Computed values

Within PET-OMat-S (machine-learned potential), Pt8Cu [I4/mmm, #139] is found to have an elastic modulus C44 of 78.95 GPa and a Hill-averaged Poisson ratio of 0.385.
Within EAM (force field), PdNiAu6 [I4/mmm] is found to have an elastic modulus C44 of 51.29 GPa, a Hill-averaged Poisson ratio of 0.406, a polycrystalline longitudinal sound velocity of 3.498 km/s, an isotropic aggregate VS of 1.391 km/s and a Debye temperature (elastic) of 186.1 K.
Within PET-OMat-S (machine-learned potential), IrCo [I41/amd, #141] is found to have an elastic modulus C44 of 185.1 GPa, a Hill-averaged Poisson ratio of 0.181, a polycrystalline longitudinal sound velocity of 4.779 km/s, an isotropic aggregate VS of 2.983 km/s and a Debye temperature (elastic) of 420.9 K.
CoPt2Ni3 [P3m1] was studied in PET-OMat-S (machine-learned potential), where its elastic modulus C44 equals 78.61 GPa, its Hill-averaged Poisson ratio equals 0.306, its polycrystalline longitudinal sound velocity equals 4.983 km/s, its isotropic aggregate VS equals 2.637 km/s and its Debye temperature (elastic) equals 375.8 K.
V3W3N4 [P4mm, #99] was studied in PET-MAD-S 1.6 (machine-learned potential), where its elastic modulus C44 equals 105.8 GPa, its Hill-averaged Poisson ratio equals 0.307, its polycrystalline longitudinal sound velocity equals 6.165 km/s, its isotropic aggregate VS equals 3.255 km/s and its Debye temperature (elastic) equals 495.8 K.
Within SevenNet-0 (machine-learned potential), TiNiSi [P-62m, #189] is found to have an elastic modulus C44 of 82.93 GPa, a Hill-averaged Poisson ratio of 0.337, a polycrystalline longitudinal sound velocity of 6.857 km/s, an isotropic aggregate VS of 3.401 km/s and a Debye temperature (elastic) of 481.5 K.
In2SiS [P-4m2, #115] was studied in PET-OMAD-S+D3(BJ) (machine-learned potential), where its elastic modulus C44 equals 30.21 GPa, its Hill-averaged Poisson ratio equals 0.326, its polycrystalline longitudinal sound velocity equals 4.224 km/s, its isotropic aggregate VS equals 2.146 km/s and its Debye temperature (elastic) equals 241.7 K.
Within MEAM (force field), FeCo4Ni3 [R3m, #160] is found to have an elastic modulus C44 of 76.30 GPa, a Hill-averaged Poisson ratio of 0.320, a polycrystalline longitudinal sound velocity of 6.104 km/s, an isotropic aggregate VS of 3.140 km/s and a Debye temperature (elastic) of 469.1 K.
Within MACE-MPA-0 (machine-learned potential), Cr12GaSn2 [I4/m] is found to have an elastic modulus C44 of 92.56 GPa, a highest Γ-point phonon frequency of the simulation cell of 244.6 cm-1, a mixing energy relative to Cr4Sn and Cr4Ga in the I4/m structure of 6.409 meV atom⁻¹, a Hill-averaged Poisson ratio of 0.286, a polycrystalline longitudinal sound velocity of 5.910 km/s and an isotropic aggregate VS of 3.235 km/s.
Within PET-OMAD-S (machine-learned potential), TiCu2Al4 [R3m, #160] is found to have an elastic modulus C44 of 45.47 GPa, a Hill-averaged Poisson ratio of 0.318, a polycrystalline longitudinal sound velocity of 5.815 km/s, an isotropic aggregate VS of 3.002 km/s and a Debye temperature (elastic) of 408.7 K.
Within PET-MAD-S 1.6 (machine-learned potential), Zr4AlC2Sb [P-6m2, #187] is found to have an elastic modulus C44 of 96.33 GPa, a Hill-averaged Poisson ratio of 0.212, a polycrystalline longitudinal sound velocity of 6.205 km/s, an isotropic aggregate VS of 3.752 km/s and a Debye temperature (elastic) of 474.3 K.
Within PET-OMat-S (machine-learned potential), CsScCdCl6 [P312] is found to have an elastic modulus C44 of 5.07 GPa, a Hill-averaged Poisson ratio of 0.326, a polycrystalline longitudinal sound velocity of 2.839 km/s, an isotropic aggregate VS of 1.442 km/s and a Debye temperature (elastic) of 147.6 K.
CoPdNi2 [P4/mmm] was studied in PET-OMat-S (machine-learned potential), where its elastic modulus C44 equals 109.3 GPa, its Hill-averaged Poisson ratio equals 0.308, its polycrystalline longitudinal sound velocity equals 5.533 km/s, its isotropic aggregate VS equals 2.913 km/s and its Debye temperature (elastic) equals 423.6 K.
Pd2Sn4Sb [R-3m, #166] was studied in SevenNet-0 (machine-learned potential), where its elastic modulus C44 equals 12.86 GPa, its Hill-averaged Poisson ratio equals 0.397, its polycrystalline longitudinal sound velocity equals 3.050 km/s, its isotropic aggregate VS equals 1.261 km/s and its Debye temperature (elastic) equals 146.1 K.
Within PET-OMat-S (machine-learned potential), Mg2Sc2Co [I4/mmm, #139] is found to have an elastic modulus C44 of 43.00 GPa, a Hill-averaged Poisson ratio of 0.256, a polycrystalline longitudinal sound velocity of 5.349 km/s, an isotropic aggregate VS of 3.065 km/s and a Debye temperature (elastic) of 372.3 K.
Within SevenNet-l3i5 (machine-learned potential), Fe6CoNi3 [P4mm] is found to have an elastic modulus C44 of 128.9 GPa and a Hill-averaged Poisson ratio of 0.184.
La4Hf2TiO12 [R-3] was studied in MACE-MPA-0 (machine-learned potential), where its elastic modulus C44 equals 76.82 GPa, its highest Γ-point phonon frequency of the simulation cell equals 701.6 cm-1, its mixing energy relative to La4Ti3O12 and La4Hf3O12 in the R-3 structure equals 13.21 meV atom⁻¹, its Hill-averaged Poisson ratio equals 0.294, its polycrystalline longitudinal sound velocity equals 5.775 km/s and its isotropic aggregate VS equals 3.121 km/s.
Within MACE-MPA-0 (machine-learned potential), HgZn2Se2Te [P3m1] is found to have an elastic modulus C44 of 15.70 GPa, a Hill-averaged Poisson ratio of 0.325, a polycrystalline longitudinal sound velocity of 3.372 km/s, an isotropic aggregate VS of 1.716 km/s and a Debye temperature (elastic) of 188.5 K.
Zr3Rh2NiGa3 [P-62m, #189] was studied in PET-OMat-S (machine-learned potential), where its elastic modulus C44 equals 80.35 GPa, its Hill-averaged Poisson ratio equals 0.325, its polycrystalline longitudinal sound velocity equals 5.110 km/s, its isotropic aggregate VS equals 2.605 km/s and its Debye temperature (elastic) equals 339.6 K.
Within MACE-MPA-0+D3(BJ) (machine-learned potential), zinc metasilicate [R3m, #160] is found to have an elastic modulus C44 of 84.90 GPa and a Hill-averaged Poisson ratio of 0.351.
Within PET-MAD-S 1.6 (machine-learned potential), Cu5Al4 [I4/mmm, #139] is found to have an elastic modulus C44 of 56.36 GPa, a Hill-averaged Poisson ratio of 0.336, a polycrystalline longitudinal sound velocity of 5.232 km/s, an isotropic aggregate VS of 2.602 km/s and a Debye temperature (elastic) of 369.8 K.
ordered AlP0.75As0.25 [P3m1, #156] was studied in PET-OMat-S+D3(BJ) (machine-learned potential), where its elastic modulus C44 equals 36.12 GPa, its Hill-averaged Poisson ratio equals 0.282, its Vickers hardness predicted by an empirical model equals 6.564 GPa, its polycrystalline longitudinal sound velocity equals 7.219 km/s, its isotropic aggregate VS equals 3.980 km/s and its Debye temperature (elastic) equals 479.7 K.
Within SevenNet-0 (machine-learned potential), Ba2CaScTi2O9 [P-3m1, #164] is found to have an elastic modulus C44 of 61.97 GPa, a highest Γ-point phonon frequency of the simulation cell of 714.0 cm-1, a Hill-averaged Poisson ratio of 0.288, a polycrystalline longitudinal sound velocity of 6.888 km/s, an isotropic aggregate VS of 3.760 km/s and a Debye temperature (elastic) of 527.7 K.
Mg2ScZn [P4mm, #99] was studied in MACE-MPA-0 (machine-learned potential), where its elastic modulus C44 equals 44.56 GPa, its Hill-averaged Poisson ratio equals 0.265, its polycrystalline longitudinal sound velocity equals 4.979 km/s, its isotropic aggregate VS equals 2.817 km/s and its Debye temperature (elastic) equals 340.9 K.